Calculated properties

RPBE on r2SCAN geometries predicts that dissolved In in trigonal W₂C [P3̄1m] (chemical-potential range limited by precipitation of the pure elements or by vacancies forming spontaneously, without other compounds as competing phases) (remark: the same calculation in r2SCAN missed its lab check; this route is in doubt) has an equilibrium activation energy Q for diffusion via W vacancies in the W-rich limit, measured from its lowest-energy site of 4.08 eV and an activation energy for W-vacancy-mediated diffusion at equilibrium under C-rich conditions, referenced to the most stable site of 4.02 eV. RPBE on r2SCAN geometries predicts that dissolved Zr in WSi2 [I4/mmm] (rich limits set by the pure elements or spontaneous vacancies, ignoring other compounds) (remark: the same calculation in r2SCAN missed its lab check; may not be converged with the cell's size; this route is in doubt) has an equilibrium activation energy Q for diffusion via W vacancies in the W-rich limit, measured from its lowest-energy site of 9.21 eV and an activation energy for W-vacancy-mediated diffusion at equilibrium under Si-rich conditions, referenced to the most stable site of 8.30 eV.